First-principles data

Rh2Cu [I4/mcm] by PBEsol => total magnetic moment per atom 0.49 Bohr magnetons per atom
In3GaAl2N6 [P3m1] by PBE => hole effective mass (harmonic mean over directions) 0.324 m_e
ordered Ge0.125Si0.875 [P-43m] by HSE06 => theoretical energy gap 0.99 eV
Pb2CuH6 [I4/mmm] by r2SCAN => DOS(EF) 0.132 states/eV per atom
lanthanum niobate [P-4m2], in the YNbO4 lattice by PBE => electron band mass 0.81 m_e
Mo3ReS8 [Imm2], +1.2% uniaxial strain along [100] by PBE+D3(BJ) => a-axis length 3.171 Å, unit cell dimension b 24.03 Å, c 5.438 Å, crystallographic density Dx 5.855 g cm⁻³, average nearest-neighbor distance ⟨dNN⟩ 2.392 Å, minimum first-shell distance around Mo 2.397 Å
InI, sheet, +0.5% uniaxial strain in its plane, at right angles to a shortest lattice vector by HSE06 => theoretical energy gap 2.76 eV
MnCoC2O6 [R-3] by PET-OMat-S (machine-learned potential) => average volume per atom 10.2 Å³/atom